Simulation summary

formula & symmetry & case & theory & result & measured \\
\hline
PbTm2Se4 & Pnma & - & r2SCAN+rVV10 & ρ$_{calc}$ 7.69 g/cm^3; formation energy ΔE$_{cp}$ relative to the most competing phases 6 meV atom⁻¹ & density 7.594 g/cm³ (orthorhombic, calculated from X-ray cell) \\
BiCl$_2$F$_2$Rb & No. 63 & - & HSE06 & theoretical energy band gap 5.00 eV & - \\
B$_2$Be$_3$Li & No. 191 & - & PBE & ρ$_{calc}$ 1.90 g/cm^3; formation energy ΔE$_{cp}$ relative to the most competing phases 311 meV atom⁻¹; cohesive energy 4.02 eV per atom; electronic density of states at the Fermi level N(E$_F$) 0.22 per eV per atom & - \\
Ge$_2$Nb$_3$ & No. 127 & element: Ge & a learned potential, harmonic, on a structure that the potential relaxed and DFT didn't & lowest zone-center optical phonon frequency (MLIP, imaginary shown as negative) 91 cm-1; maximum phonon frequency at Γ from a machine-learned interatomic potential (no NAC) 294 cm-1; lowest vibrational wavenumber among modes that double the unit cell (machine-learned force field, negative when imaginary) 74 cm-1; imaginary soft-mode frequency from an ML potential (most negative value, 0 if none) 0 cm-1; maximum phonon frequency (machine-learning potential) 305 cm-1; average phonon frequency from a machine-learning interatomic potential 191 cm-1 & - \\